{"compound": "Si-site C complexed with F in the vicinity of the interface between SiO2 and basal-plane 4H-SiC", "system": "depth 5.8 Å in the 4H-SiC, SiO2 on Si-face (0001), interface 1", "method": "r²SCAN", "remark": "one site in one model; not checked against measurements", "reaction energy ΔE for passivation with F2 molecules as the atom reservoir (ΔE < 0 if exothermic, EF at midgap in 4H-SiC) [eV]": 1.03, "energy of passivation by HF with release of 1/2 H2 (exothermic if negative), Fermi level at mid-gap of 4H-SiC [eV]": 3.85}